Simulation summary

tetragonal Mn2PtAl (I4/mmm, #139) by r²SCAN => average volume per atom 15 Å3/atom